SrGaAlTe₄ (space group P4/nbm) | GGA-PBEsol | lowest optical phonon at the zone centre (negative if imaginary) 39.87 cm⁻¹
AlB₇N₈ (space group P3m1), (0001) biaxial strain, ε = -0.5% | GGA-PBEsol | lowest optical phonon at the zone centre (negative if imaginary) 126.7 cm⁻¹ | mean lattice thermal conductivity at 300 K 282.3 W/(m K) | lattice thermal conductivity across the c axis at 300 K 365.4 W/(m K) | lattice thermal conductivity along the c axis at 300 K 115.9 W/(m K) | mean lattice thermal conductivity at 300 K with a single isotope of each element 377.5 W/(m K)
Sc₃In₃GaN₇ (space group R3m) | GGA-PBEsol | lowest optical phonon at the zone centre (negative if imaginary) 65.60 cm⁻¹
HfOsCoGa (space group F-43m) | r²SCAN | lowest optical phonon at the zone centre (negative if imaginary) 184.1 cm⁻¹